First-principles data

substitutional F on the Se site in a freestanding puckered SnSe monolayer was studied in HSE06 hybrid DFT (remark: such sites, shapes and spins missed their lab check), where its spin magnetic moment per supercell, charge state -1 equals 0.0 μ_B, its minimum F–Sn distance for defect charge -1 equals 2.04 Å, its Bader charge of the F atom in charge state -1 equals -0.83 e, its spin magnetic moment per supercell, charge state -2 equals 1 μ_B, its minimum F–Sn distance for defect charge -2 equals 2.14 Å and its Bader charge of the F atom in charge state -2 equals -0.82 e.
one P atom on free-standing monolayer 1H-MoS2 with O in place of one S of the upper face (at the transition state for passing through) was studied in HSE06-D3(BJ) on r2SCAN+rVV10 geometries (remark: bonds of the sheet break open), where its net spin magnetic moment μs equals 1 μ_B and its calculated Γ–Γ electronic gap with 81 membrane atoms per supercell equals 0.71 eV.
Within HSE06 hybrid DFT, a Ga dangling bond (backed by three As) with Si in place of the Ga near the interface of Al2O3 on In0.5Ga0.5As(110) (1.1 Å into the In0.5Ga0.5As from interface 1, the upper (110) face of In0.5Ga0.5As against Al2O3) (remark: one site in one model) is found to have a net spin polarization N↑ − N↓ in charge state +1 of 1 μ_B, a shortest bond distance from the Si atom, to a neighbouring As, charge state +1 of 2.344 Å, a net atomic charge on the Si atom from IAO population analysis, charge state +1 of 0.18 e and a largest atomic Hirshfeld spin population, on Si, charge state +1 of 0.47 μ_B.
an O vacancy near the SiO2/Si0.75Ge0.25(110) interface, with Si0.75Ge0.25 strained to Si (2-coordinated site (all Si) in amorphous SiO2, 0.3 Å away from interface 1) was studied in HSE06 hybrid DFT (remark: one site in one model), where its net spin polarization N↑ − N↓ in charge state -1 equals 1 μ_B, its R_min(Si-Si) across the vacancy (charge -1) equals 4.04 Å and its largest atomic Hirshfeld spin population, on Si, charge state -1 equals 0.57 μ_B.
Within HSE06 hybrid DFT, interstitial O atom in the vicinity of the a-Al2O3/a-SiO2 interface (amorphous SiO2 side of interface 2, depth 0.7 Å, bound to 1 Al and 1 Si in the +1 charge state, 1 Al and 1 Si in the -2 state) (remark: one site in one model; the defect moves or rebonds away from this site) is found to have a net spin polarization N↑ − N↓ in charge state +1 of 1 μ_B, a shortest bond distance from the O atom, to a neighbouring Si, charge state +1 of 1.585 Å, a net atomic charge on the O atom from IAO population analysis, charge state +1 of -0.91 e and a largest atomic Hirshfeld spin population, on O, charge state +1 of 0.47 μ_B.
Within HSE06 hybrid DFT, V_Ge near the interface of SiO2 on strain-relaxed Si0.25Ge0.75(001) (6.1 Å into Si0.25Ge0.75 from interface 2, local environment 3 Ge + 1 Si) (remark: one site in one model) is found to have a net spin polarization N↑ − N↓ in charge state -1 of 1 μ_B, a d_min(Si-Ge) across the vacancy, q = -1 of 2.86 Å and a largest atomic Hirshfeld spin population, on Ge, charge state -1 of 0.39 μ_B.
an extra Rh atom in amorphous SiOₓ with x = 1.5 (charge +2, mean over cells' lowest sites) was studied in r2SCAN meta-GGA (remark: the glass is a bond-switching model; charge or spin leaves the guest in some cells), where its total spin moment M_tot equals 1 μ_B.
the O interstitial near the amorphous Al2O3/monolayer MoS2 interface (0.4 Å into the monolayer MoS2 from interface 1, bonded to 1 S at charge 0, bonded to 2 Al + 1 H at charge -2) was studied in HSE06+D3(BJ) (remark: one site in one model; the defect moves or rebonds away from this site; its depth differs with its charge), where its net spin polarization N↑ − N↓ in charge state -2 equals 0.00 μ_B, its shortest bond distance from the O atom, to a neighbouring H, charge state -2 equals 0.955 Å and its net atomic charge on the O atom from IAO population analysis, charge state -2 equals -0.82 e.
the Ga_Si substitutional defect near the Si3N4/GaN interface, polar-face model (5.6 Å inside the a-Si3N4 layer, measured from interface 1 with the Ga-face (0001) of GaN, site bonded to 4 N atoms) was studied in HSE06 hybrid DFT (remark: one site in one model; its depth differs with its charge), where its net spin polarization N↑ − N↓ in charge state +1 equals 0.00 μ_B, its shortest bond distance from the Ga atom, to a neighbouring N, charge state +1 equals 1.832 Å and its net atomic charge on the Ga atom from IAO population analysis, charge state +1 equals 0.94 e.
Within HSE06 hybrid DFT, V_O + N near the interface of a-HfO2 on a-InGa3Zn2O8 (1.4 Å deep in a-InGa3Zn2O8, measured from interface 1) (remark: one site in one model) is found to have a net spin polarization N↑ − N↓ in charge state +2 of 1 μ_B, a shortest bond distance from the N atom, to a neighbouring O, charge state +2 of 1.335 Å, a net atomic charge on the N atom from IAO population analysis, charge state +2 of -0.67 e and a largest atomic Hirshfeld spin population, on N, charge state +2 of 0.62 μ_B.
Within HSE06 hybrid DFT, a C vacancy near the interface of SiO2 on the polar faces of 4H-SiC (model 3) (z = 5.8 Å on the 4H-SiC side of interface 2 (C-face (000-1) 4H-SiC against SiO2), bonded to 4 Si atoms) (remark: one site in one model) is found to have a net spin polarization N↑ − N↓ in charge state -2 of 0.00 μ_B and a R_min(Si-Si) across the vacancy (charge -2) of 2.43 Å.
Si on Ga's site with added H near the interface of pseudomorphic Al0.25Ga0.75N on GaN(0001) (at a depth of 3.6 Å in GaN, measured from interface 1 between its Ga face (0001) and Al0.25Ga0.75N) was studied in HSE06 hybrid DFT (remark: one site in one model), where its net spin polarization N↑ − N↓ in charge state 0 equals 0.00 μ_B.
a single B atom on free-standing monolayer 1H-WS2 with two S vacancies, one per face, as close together as possible (at the saddle point for passage through the sheet) was studied in HSE06-D3(BJ) on r2SCAN+rVV10 geometries (remark: bonds of the sheet break open), where its net spin magnetic moment μs equals 1 μ_B and its calculated Γ–Γ electronic gap with 79 membrane atoms per supercell equals 0.73 eV.
the H interstitial near the amorphous HfO2/monolayer MoS2 interface (0.5 Å deep in the amorphous HfO2 measured from interface #2, number of bonds: 1 to O for charge +1 e, 1 to Hf for charge -1 e) was studied in HSE06+D3(BJ) (remark: one site in one model), where its net spin polarization N↑ − N↓ in charge state +1 equals 0.00 μ_B, its shortest bond distance from the H atom, to a neighbouring O, charge state +1 equals 0.961 Å and its net atomic charge on the H atom from IAO population analysis, charge state +1 equals 0.36 e.
Within r2SCAN+rVV10, one Ar atom on free-standing graphene with a divacancy whose 4 rim atoms each carry one H (at its physisorption site) is found to have a net spin magnetic moment μs of 0.00 μ_B.
Within HSE06 hybrid DFT, V_Ga near the interface of Si3N4 on the polar faces of Al0.25Ga0.75N (IF 1, metal-face (0001) Al0.25Ga0.75N against Si3N4, depth 0.7 Å in Al0.25Ga0.75N, NN: 4 N) (remark: one site in one model) is found to have a net spin polarization N↑ − N↓ in charge state -1 of 2 μ_B, a R_min(N-N) across the vacancy (charge -1) of 3.17 Å and a largest atomic Hirshfeld spin population, on N, charge state -1 of 0.79 μ_B.
an O vacancy with added N near the interface of amorphous ZrO2 on amorphous Al2O3 (0.1 Å into the amorphous Al2O3 from interface 1) was studied in HSE06 hybrid DFT (remark: one site in one model), where its net spin polarization N↑ − N↓ in charge state +4 equals 1 μ_B, its shortest bond distance from the N atom, to a neighbouring O, charge state +4 equals 1.287 Å, its net atomic charge on the N atom from IAO population analysis, charge state +4 equals 0.10 e and its largest atomic Hirshfeld spin population, on N, charge state +4 equals 0.48 μ_B.
Within HSE06 hybrid DFT, interstitial O near the interface of amorphous HfO2 on amorphous In3GaZn2O8 (1.0 Å into the amorphous HfO2 from interface 1, bonded to 2 Hf + 1 O + 1 Zn at charge +2, bonded to 1 Hf + 1 In + 1 Zn at charge -2) (remark: one site in one model) is found to have a net spin polarization N↑ − N↓ in charge state -2 of 0.00 μ_B, a shortest bond distance from the O atom, to a neighbouring Zn, charge state -2 of 1.955 Å and a net atomic charge on the O atom from IAO population analysis, charge state -2 of -0.98 e.
Within HSE06 hybrid DFT, N on O's site near the interface of Al2O3 on Al0.25Ga0.75N(0001) (4.7 Å into the amorphous Al2O3 from interface 1, the Ga face, (0001), of Al0.25Ga0.75N against Al2O3, at a site bonded to 3 Al) (remark: one site in one model) is found to have a net spin polarization N↑ − N↓ in charge state -1 of 0.00 μ_B, a shortest bond distance from the N atom, to a neighbouring Al, charge state -1 of 1.809 Å and a net atomic charge on the N atom from IAO population analysis, charge state -1 of -1.14 e.
defect complex of C_O and H near the interface of amorphous SiO2 on amorphous InGaZnO4 (2.2 Å deep in a-InGaZnO4, measured from interface 2) was studied in HSE06 hybrid DFT (remark: one site in one model; the passivant doesn't stay bonded at the defect), where its net spin polarization N↑ − N↓ in charge state +5 equals 0.00 μ_B.
Within HSE06 hybrid DFT, zinc atom replacing sulfur in a free-standing 2H-WS2 monolayer (remark: such sites, shapes and spins missed their lab check) is found to have a spin magnetic moment per supercell, charge state -1 of 1 μ_B, a minimum Zn–W distance for defect charge -1 of 2.57 Å and a Bader charge of the Zn atom in charge state -1 of 0.33 e.
Within RPBE-D3(0) on r2SCAN+rVV10 geometries, one O2 molecule on free-standing graphene with a divacancy whose 4 rim atoms are replaced by N (in its physisorption well) (remark: the molecule can also react with the sheet) is found to have a net spin magnetic moment μs of 2 μ_B.
hydrogen interstitial near the interface between orthorhombic Hf0.5Zr0.5O2(100) and amorphous Al2O3 (6.4 Å from interface 1 on the orthorhombic Hf0.5Zr0.5O2 side, q = +1: bonded to 1 O, q = -1: bonded to 1 Hf and 2 Zr) was studied in HSE06 hybrid DFT (remark: one site in one model; the H stays a proton, with its electrons on the stack's own atoms), where its net spin polarization N↑ − N↓ in charge state 0 equals 1 μ_B, its shortest bond distance from the H atom, to a neighbouring O, charge state 0 equals 1.000 Å, its net atomic charge on the H atom from IAO population analysis, charge state 0 equals 0.30 e and its largest atomic Hirshfeld spin population, on Zr, charge state 0 equals 0.23 μ_B.
an O vacancy near the interface between amorphous SiO2 and monolayer MoS2, SiO2 on top (2-coordinated site (all Si) in amorphous SiO2, 3.5 Å away from interface 2) was studied in HSE06+D3(BJ) (remark: one site in one model), where its net spin polarization N↑ − N↓ in charge state 0 equals 0.00 μ_B and its R_min(Si-Si) across the vacancy (charge 0) equals 2.50 Å.
Sb_Ge at a Ge dangling bond with two Ge and one O back-bonds near the Ge(001)/HfO2 interface (0.3 Å into the germanium from its lower (001) interface with HfO2 (interface 2)) was studied in HSE06 hybrid DFT (remark: one site in one model), where its net spin polarization N↑ − N↓ in charge state -2 equals 0.00 μ_B, its shortest bond distance from the Sb atom, to a neighbouring Ge, charge state -2 equals 2.581 Å and its net atomic charge on the Sb atom from IAO population analysis, charge state -2 equals -0.01 e.
interstitially incorporated C close to where the Al2O3 film meets the 4H-SiC(0001) substrate (3.6 Å into the 4H-SiC from interface 2, the C face, (000-1), of 4H-SiC against Al2O3, bonded to 1 C + 3 Si at charge +2, bonded to 1 C + 3 Si at charge -2) was studied in HSE06 hybrid DFT (remark: one site in one model), where its net spin polarization N↑ − N↓ in charge state +2 equals 0.00 μ_B, its length of the shortest bond formed by the C atom, with C, in the +2 charge state equals 1.283 Å and its net atomic charge on the C atom from IAO population analysis, charge state +2 equals -0.58 e.
substitutional Al on the Ge site in a freestanding puckered GeSe monolayer was studied in HSE06 hybrid DFT (remark: such sites, shapes and spins missed their lab check), where its spin magnetic moment per supercell, charge state +1 equals 0.0 μ_B, its minimum Al–Se distance for defect charge +1 equals 2.39 Å, its Bader charge of the Al atom in charge state +1 equals 2.19 e, its spin magnetic moment per supercell, charge state 0 equals 1 μ_B, its minimum Al–Se distance for defect charge 0 equals 2.36 Å and its Bader charge of the Al atom in charge state 0 equals 2.19 e.
Within rev-vdW-DF2 on r2SCAN+rVV10 geometries, a lone F atom on free-standing monolayer h-BN with a hexagonal hole made by removing the six atoms of one ring (at the saddle point for passage through the sheet) (remark: the top is no saddle, but the path's highest minimum) is found to have a net spin magnetic moment μs of 1 μ_B.
Within HSE06 hybrid DFT, vacant Ga site near the interface of pseudomorphic In0.5Ga0.5As on InP(001) (8.1 Å inside the In0.5Ga0.5As layer from interface no. 1, 4-fold As coordination) (remark: one site in one model; the defect moves or rebonds away from this site) is found to have a net spin polarization N↑ − N↓ in charge state 0 of 1 μ_B, a R_min(As-As) across the vacancy (charge 0) of 2.49 Å and a largest atomic Hirshfeld spin population, on Ga, charge state 0 of 0.34 μ_B.
Within HSE06 hybrid DFT, the N-decorated V_O near the interface of La-doped HfO2/SiO2 on Si(001) (interface 2, first SiO2/HfO2 contact, 0.2 Å inside a-HfO2) (remark: one site in one model) is found to have a net spin polarization N↑ − N↓ in charge state +1 of 0.00 μ_B, a shortest bond distance from the N atom, to a neighbouring O, charge state +1 of 1.629 Å and a net atomic charge on the N atom from IAO population analysis, charge state +1 of -0.61 e.
Within HSE06 hybrid DFT, O_i near the Al2O3/GaAs(001) interface with Ga termination (0.5 Å into the GaAs from interface 2, the lower cation-terminated (001) face of GaAs against Al2O3, bonded to 1 As + 1 Ga at charge 0, bonded to 1 Al + 2 Ga at charge -2) (remark: one site in one model; its depth differs with its charge) is found to have a net spin polarization N↑ − N↓ in charge state -2 of 0.00 μ_B, a shortest bond distance from the O atom, to a neighbouring Al, charge state -2 of 1.790 Å and a net atomic charge on the O atom from IAO population analysis, charge state -2 of -0.85 e.
defect complex of N_O and H near the interface of amorphous HfO2 on amorphous In2O3 (5.5 Å deep in a-In2O3, measured from interface 1) was studied in HSE06 hybrid DFT (remark: one site in one model; the passivant doesn't stay bonded at the defect), where its net spin polarization N↑ − N↓ in charge state +5 equals 1 μ_B and its largest atomic Hirshfeld spin population, on N, charge state +5 equals 0.56 μ_B.